First-principles data

largely disordered HfPb/a-Al2O3 interface, with 4.5 O/nm² at the interface / DFT-r2SCAN (remark: a learned potential made the glass; this method failed its lab check) / effective metal work function 3.882 eV
Sc3Pt/a-HfSiO4 interface / r2SCAN with HSE06 band edges (remark: a learned potential made the glass; doubtful) / Schottky barrier height for holes 5.058 eV
MgF2(100)/Si3Ge(112) [diamond structure (110)] interface / r2SCAN+rVV10 / work of separation (WoS) 0.64 J/m2 / shortest interatomic distance across the interface 1.73 Å / interfacial dipole shift -0.81 eV
Fm-3m SrS(100) on R3m InGaZnO4(11-20) / r2SCAN+rVV10 / work of separation (WoS) 0.74 J/m2 / shortest interatomic distance across the interface 2.47 Å / interfacial dipole shift -1.15 eV
Mg0.375Zn0.625O/Mg0.1875Zn0.8125O, pseudomorphic on GaN(0001) / HSE06 with spin–orbit coupling / conduction band offset of Mg0.1875Zn0.8125O with respect to Mg0.375Zn0.625O -0.292 eV / calculated energy gap of Mg0.375Zn0.625O 3.332 eV / calculated energy gap of Mg0.1875Zn0.8125O 2.844 eV
interface between a-Ca0.6Sc0.4O1.2 and GaN / dielectric-dependent PBE0 (remark: a learned potential made the glass) / calculated dielectric film band gap (E_g) 5.518 eV
Nb5Te4(110)/WSi2(101) interface / r2SCAN+rVV10 / work of separation (WoS) 1.16 J/m2 / shortest interatomic distance across the interface 2.65 Å / contact potential difference Φ(Nb5Te4) − Φ(WSi2) -1.15 eV
ScPdSb(110)/RbAgO(101) interface / r2SCAN+rVV10 / work of separation (WoS) 1.23 J/m2 / shortest interatomic distance across the interface 1.92 Å / interfacial dipole shift 2.84 eV
CuSe2 on GaN(0001) / r2SCAN with HSE06 band edges (remark: this method failed its lab check) / Schottky barrier height for electrons 0.69 eV / Schottky barrier height for holes 2.46 eV
InTaO4(010) with a Mo(110) overlayer / r2SCAN+rVV10 / interlayer distance at the interface 1.89 Å
Rh(110)/HoAuSn(110) interface / r2SCAN+rVV10 (remark: this method failed a lab check: work of separation) / work of separation (WoS) 3.89 J/m2
HfOs/Cd2SeTe(110) interface / DFT-r2SCAN / specific interface energy γ_i 0.57 J/m2